First-principles data

amorphous In-Ga-Zn-O (In:Ga:Zn = 10:1:1), O atom (bonded to 3 In at 2.05 to 2.07 Å), defect-free, quenched sample 3
functional: r²SCAN with semicore states
remark: such values missed their lab check; a learned potential made the glass
¹⁷O quadrupole coupling C_Q (eQV_zz/h): 5.66 MHz

freestanding ZrO2 membrane with (111) faces and 5 cation layers, derived from the monoclinic P21/c polymorph, with 1 × (3 O replaced by 2 N) on each face per 49 Å² cell
functional: one-shot HSE06 on r²SCAN+rVV10 orbitals and geometries
remark: not checked against measurements
surface energy (mean of both faces, relative to the crystal and free NH3 and H2O at 0 K): 2.76 J m-2
energy above the monoclinic bulk (space group P21/c), with NH3 and H2O referenced to the free molecules at 0 K: 851.6 meV per cation
formation energy from the clean slab per 2 N substituted for 3 O (NH3 consumed, H2O released, negative if exothermic): 4.685 eV
change in ionization potential relative to the bare film (from the bulk VBM, averaged over both surfaces): -0.61 eV

CoSi (P213), off-center B on the Co site
functional: r²SCAN
remark: not checked against measurements
relative formation energy of B (most stable site = 0) under extreme Co-rich conditions, at which a native defect forms at no energy cost: 3.94 eV
relative formation energy of B (most stable site = 0) under extreme Si-rich conditions, at which a native defect forms at no energy cost: 0.59 eV
formation energy relative to the most stable B site, at the midpoint of the chemical potential range: 2.26 eV

Hf0.5Zr0.5O2:Ce (Pca2₁, Ce on 3.12% of cation sites), stress-free, one quasi-random Zr16Hf15CeO64 cell, uniform polarization reversal with the polar and spacer layers swapping roles
functional: PBEsol
remark: not checked against measurements
energy of the switched state relative to the initial state, with the dopant sites unchanged: -0.4 meV per formula unit
half of the polarisation reversal 2P_s along the c-axis: 53.1 μC/cm²

InGaZnO4 (P2/m), Si on Ga's site next to Si on Ga's site, Ga and Zn ordered in rows, charge +2, Ci but nearly C2h symmetry, local vibrational mode: the 7th highest of 8
functional: r²SCAN
remark: its lab check passed, but had no case like this
harmonic vibrational wavenumber: 805 cm-1
harmonic frequency with ³⁰Si replacing ²⁸Si at both Si sites of the defect: 801 cm-1

clean (110) surface of IrO2
functional: PBEsol on r²SCAN+rVV10 geometries
remark: the thin slab distorts
work function φ: 5.98 eV

dried amorphous SiO2, with strained, exposed Si and 1.4 free OH per nm², C atom (bonded to 3 H and C) of intact adsorbed acetic acid, coverage 0.69 per nm²
functional: HSE06 ΔSCF on r²SCAN+rVV10 geometries
remark: its lab check passed, but had no case like this; one small patch, and a learned potential made the glass; the surface is metastable, as it has a lower form; at best metastable, as a reacted form is lower
C 1s BE (vs. E_vac of the adsorbate-free surface, one-point calibration to experiment): 292.47 eV

ordered Hf0.5Zr0.5O2 (Pc), defect pair of a Si-for-Hf substitution and an O-site vacancy, polar orthorhombic phase, Hf and Zr in alternate (001) planes, charge +2, on the O site with 2 Hf at 2.04 to 2.14 Å and 1 Zr at 2.17 Å, atom: Hf with 6 O at 2.05 to 2.17 Å, 2.3 Å from the defect
functional: r²SCAN ΔSCF
remark: such values missed their lab check, which had only other elements; the frozen core may make Hf's shifts 10 to 20% too large
Hf 4f BE shift vs. pristine crystal: 0.47 eV
initial-state Hf 4f binding-energy shift with respect to the pristine crystal: 0.47 eV
ΔE_B(Hf 4f) due to final-state effects (vs. the pristine host): 0.00 eV

polar orthorhombic (Pca21) Hf0.5Zr0.5O2 with Gd on 6.25% of the cation sites and compensating vacancies on 1.56% of the O sites, (111) film at +1% biaxial strain, one quasi-random Hf15Zr15Gd2O63 cell, uniform polarization reversal through the tetragonal structure
functional: r²SCAN+rVV10
remark: the tetragonal structure is distorted; 4f levels left out
transition-state cell volume normalised by the number of cation sites: 34.16 Å³
computed band gap E_g (at the transition state): 4.10 eV

(2×1) Si(100) with H on every dimer atom, one each, etch step (*Si)2SiF2 + HF(g) → (*Si)SiF3 + *SiH (HF breaking the Si-Si back bond; once the site has reacted with 1 HF), 1.18 nm² cell
functional: ωB97M-V//r²SCAN+rVV10 with a CCSD(T) cluster correction
remark: not checked against measurements
ΔE_ads before reaction (negative if bound): -0.26 eV
reaction energy from the separated reactants to the product: -1.27 eV

bare molybdenum(110), reaction [C4H9S]* + Hf(NMe2)4 → NMe2* + [C4H9S]Hf(NMe2)3 (Hf(NMe2)4 = tetrakis(dimethylamido)hafnium) at a full inhibitor layer of butanethiol (bound by BuSH → C4H9S* + ½ H2; 5.9 per nm²), 1.54 nm² cell, gas at 10 Pa
functional: transition-state theory on optB88-vdW//r²SCAN+rVV10
remark: not checked against measurements; an inhibitor lifts off the surface, over an unknown barrier; from a constrained structure, not a true saddle; the final products' energy is unknown; with estimated vibrations
log10 of the net turnover frequency in s⁻¹ at 150 °C, neglecting competing reactions: -75.5
log10 of the net turnover frequency in s⁻¹ at 250 °C, neglecting competing reactions: -62.3
log10 of the net turnover frequency in s⁻¹ at 350 °C, neglecting competing reactions: -53.2

monoclinic Ga2O3 (β phase, C2/m) with a substitutional Ta density of 6.3×10²⁰/cm³ (1.67% of the Ga lattice sites), periodic array of neutral dopants, site beside 6 O, at the undoped r2SCAN lattice, no spin-orbit coupling
functional: LAK on r²SCAN geometries
remark: the same calculation in HSE06 missed its lab check
optical bandgap increase with E_F raised rigidly in the undoped host bands to give the same electron count: 0.828 eV
m*_e,opt of the undoped host in the RBA at matched carrier density: 0.393 m_e
unscreened free-carrier plasma energy from rigid filling of the undoped host's conduction bands to the same electron concentration: 1.49 eV

the Al vacancy on Al/Zr-terminated L12 Zr3Al(100), top atoms shifted to the lowest form found in the cut's own cell
functional: RPBE
remark: the same calculation in r2SCAN missed its lab check on pure metals' adatoms; uses lower magnetic states in which it wasn't relaxed
saddle-point energy for migration relative to the initial site: 1.68 eV
diffusion activation energy including the defect formation energy, for the stoichiometric crystal at 300 °C: 2.65 eV

amorphous In-Ga-Zn-O (In:Ga:Zn = 1:3:2), O atom (bonded to 1 In, 1 Ga and 1 Zn; 2.56 Å from the defect) at an O vacancy holding one H (charge -1; as H on metal; the missing O was bonded to 1 In and 3 Ga; nearest metals Ga at 1.8 Å, Ga at 2.2 Å, In at 2.2 Å, Ga at 2.4 Å and Ga at 3.0 Å)
functional: r²SCAN
remark: such values missed their lab check; a learned potential made the glass; metals trap two of the electrons, and in HSE06 such forms are almost never as stable as charge +1; includes a lasting rearrangement of the glass
¹⁷O quadrupole coupling C_Q (eQV_zz/h): 3.78 MHz
quadrupole asymmetry parameter η: 0.38

Hf0.5Zr0.5O2:Ti (Pca2₁, Ti on 6.25% of cation sites), (111) film at +1% biaxial strain, one quasi-random Hf15Zr15Ti2O64 cell
functional: r²SCAN+rVV10
mean atomic charge of Ti from Bader analysis: 2.36 e
mean atomic charge of Hf from Bader analysis: 2.73 e
mean atomic charge of Zr from Bader analysis: 2.69 e
mean atomic charge of O from Bader analysis: -1.34 e

gas-phase reaction e + AsOF2 → AsOF + F⁺ + 2e
functional: B2GP-PLYP-D3(BJ)//ωB97X-D3(BJ)
remark: not checked against measurements
thermochemical onset at 0 K: 19.56 eV

the (50-52) twin boundary in WC-type TaN
functional: r²SCAN
remark: a lower structure may exist
radius of the largest sphere that contains no nucleus: 2.55 angstrom

α-Al2O3 (R-3c), C-for-Al substitution, charge +1, C relaxed off the site, no free-carrier scattering, averaged over directions
functional: HSE06 (partly with r²SCAN force constants) + T-matrix and Boltzmann transport
remark: the same calculation in r2SCAN missed its lab check on dopants that give free carriers; the defect's scattering is probably a little low
defect concentration for a 10% reduction in lattice thermal conductivity at 300 K: 3.3e+19 cm⁻³
defect concentration for a 50% reduction in lattice thermal conductivity at 300 K: 5.5e+20 cm⁻³

clean (111) surface of copper, N atom (bonded to H and 2 C, and to Cu of the surface) of intact adsorbed HNMe2, coverage 1.14 per nm²
functional: r²SCAN+rVV10
bond length d(N-H): 1.02 angstrom
bond length d(N-C): 1.47 angstrom
distance from adsorbate N to the bonded surface Cu atom: 2.12 angstrom
height relative to the topmost heavy atom of the surface before adsorption: 2.3 angstrom

shorted PbTiO3-based FeCAP (P4mm phase, (001) orientation) with Pt(001) electrodes, 17 cation planes thick, ending in TiO2, fcc Pt strained to fit the film, abrupt single-domain model, with Zr in place of all the outermost cations at its top interface
functional: PBEsol on r²SCAN+rVV10 geometries
remark: not checked against measurements; a band edge is near the Fermi level in r2SCAN+rVV10, so carriers may spill into the film; such voltages were far off in lab checks, mostly with the wrong sign
built-in potential difference at zero D field (electron SBH, top minus bottom): 0.35 V

*Al(CH3)3Br → *Al(CH3)3 + *Br on the Al/Sc-terminated Al3Sc(111) facet
functional: rev-vdW-DF2
remark: this method missed its lab check; an adsorbate has partly split
intrinsic activation energy of the surface step, from the adsorbed reactant: 0.06 eV

c-BN, Zn-for-B substitution, charge -1
functional: r²SCAN
remark: such values missed their lab check, which had only other elements
average change in boron 1s binding energy from its perfect-crystal value for 12 atoms 2.6 Å from the defect center (initial-state approximation): -0.76 eV

SiF3CH3 adsorbed on W(110)
functional: rev-vdW-DF2
remark: this method missed its lab check
adsorption energy (negative values indicate binding): -0.30 eV
E_f (vs. CH4(g), SiH4(g), HF(g), H2(g)): -4.17 eV

CsCl-type IrAl(110) with random on-lattice roughness from 0.25 ML of self-adatoms, mean of 2 samples, 101 Å² surface cell
functional: r²SCAN + Boltzmann transport
remark: this method missed its lab check on pure metals; a wider cell would probably scatter more
fraction of drift momentum lost in surface scattering, 1 - p (0 if specular): 0.477
current-direction-averaged slope of film resistivity versus inverse thickness per surface, thick-film limit: 20.71 μΩ cm nm
excess resistivity × film thickness per surface, thick-film limit, for current flow along [001]: 17.05 μΩ cm nm
excess resistivity × film thickness per surface, thick-film limit, for current flow along [1-10]: 24.23 μΩ cm nm

gaseous PbCl2, name: lead dichloride
functional: ωB97M-V//ωB97X-D3(BJ)
Cl 3p component of the MO emptied upon vertical ionization: 70 %
Pb 6s component of the MO emptied upon vertical ionization: 16 %
Pb 6p component of the MO emptied upon vertical ionization: 12 %
r_rms of the orbital vacated on vertical ionisation: 2.2 angstrom

(111)-oriented TiN with O on every N site of the next growth layer and H attached to one of every three such O atoms, O atom (in C5H14AlO; bonded to H, C and Al; donating an H bond to O) of reacted AlMe2(OiPr) (turned into C5H14AlO (with H from the slab, on O)), coverage 1.08 per nm²
functional: r²SCAN ΔSCF on r²SCAN+rVV10 geometries
remark: not checked against measurements; an idealized termination; other products may be lower
initial-state part of the O 1s shift (relative to O bonded to C and Al in gaseous AlMe2(OiPr), after adding the adsorbate-free surface's work function): 1.64 eV

amorphous In-Ga-Zn-O (In:Ga:Zn = 2:3:1), O atom (bonded to 2 In and 1 Ga; 3.61 Å from the defect) at interstitial H (charge +1; as a hydroxyl; nearest metals Ga at 2.4 Å, Ga at 2.7 Å, In at 2.7 Å, Zn at 2.8 Å and Ga at 2.9 Å)
functional: HSE06 on r²SCAN geometries
remark: such values missed their lab check; a learned potential made the glass
¹⁷O quadrupole coupling C_Q (eQV_zz/h): 4.95 MHz

SiOₓ (amorphous, x = 1.5, cell formula Si44O66), reaction Si-Si + NH3 → Si-NH2 + H-Si of one molecule with one Si-Si bond, at one 2.33 Å bond picked as typical, with the attacked Si bonded to 3 O and 1 Si, and the leaving Si to 1 O and 3 Si at angles of 104°, 108° and 114° to the bond
functional: r²SCAN+rVV10
remark: the glass is a bond-switching model; the highest of 2 saddles
computed transition-state band gap at Γ: 3.10 eV

clean (111) surface of iridium, surface Ir atom (bonded to 9 Ir, and to Si of the adsorbate; 0.1 Å above the adsorbate-free surface's top heavy atom) beside reacted SiCl4 (split into Cl3Si (on Ir) and Cl (on Ir)), coverage 0.98 per nm²
functional: PBEsol ΔSCF on r²SCAN+rVV10 geometries
remark: its lab check passed, but had no case like this; other products may be lower
Fermi-referenced Ir 4f7/2 XPS binding energy calibrated to a single measured peak: 60.55 eV
Ir 4f7/2 CLS relative to the substrate component: -0.26 eV

gas-phase reaction SiCl(CH3)3 + C6H5OH → Si(CH3)3(OC6H5) + HCl, second reactant: a molecular model of a phenolic hydroxyl; surface modeled: an oxidised carbon mask, or a resist
functional: transition-state theory with Eckart tunneling on ωB97M-V//ωB97X-D3(BJ)
remark: not checked against measurements
log10 P_rxn (per collision, T = 100 °C, high-pressure limit): -21.1
log10 P_rxn (per collision, T = 200 °C, high-pressure limit): -18.0
log10 P_rxn (per collision, T = 300 °C, high-pressure limit): -16.0
log10 P_rxn (per collision, T = 400 °C, high-pressure limit): -14.6

amorphous MoO3 with 4.1 OH per nm² (a model of molybdenum's native oxide), methoxo(methyl)bis(methylcyclopentadienyl)hafnium adsorbed, 1.46 nm² cell
functional: transition-state theory on r²SCAN+rVV10
remark: not checked against measurements; a lower, reacted state exists; an electron probably moves on adsorption; one patch of a glass that a learned potential made
activation energy for molecular desorption from the Arrhenius equation at 250 °C: 0.98 eV
log10 of the desorption prefactor of the molecularly adsorbed species in s⁻¹ at 250 °C: 19.2
lg(k_des/s⁻¹), molecular desorption, T = 150 °C: 7.4
lg(k_des/s⁻¹), molecular desorption, T = 250 °C: 9.7
lg(k_des/s⁻¹), molecular desorption, T = 350 °C: 11.2
lg(k_des/s⁻¹), molecular desorption, T = 450 °C: 12.2

a-InZnO (In:Zn = 5:1), O atom (neighbours In at 2.03 Å (which has 4 O), In at 2.15 Å (5 O), In at 2.26 Å (6 O); 2.08 Å from the defect) at an O vacancy holding one H (charge 0; as H on metal; the missing O was bonded to 3 In and 1 Zn; nearest metals Zn at 2.1 Å, In at 2.1 Å, In at 2.2 Å, In at 2.4 Å and In at 3.4 Å)
functional: r²SCAN
remark: a learned potential made the glass; it may ionize in a larger cell; this form is never the stable one in HSE06
integrated s spin density within the atom's PAW sphere: 0.004 electrons
α minus β p-electron population in the atom's PAW sphere: 0.071 electrons